Calculated properties

C7H6CuIN4 (C2, monoclinic) | r²SCAN+rVV10 | mean Bader basin volume (Cu) 15.6 Å³ | mean Bader basin volume (C) 9.8 Å³ | mean Bader basin volume (N) 13.2 Å³ | mean Bader basin volume (H) 6.1 Å³ | mean Bader basin volume (I) 49.7 Å³
Ca2Rh2Sb (C2/c, monoclinic) | r2SCAN | mean Bader basin volume (Ca) 14.1 Å³ | mean Bader basin volume (Rh) 26.3 Å³ | mean Bader basin volume (Sb) 28.6 Å³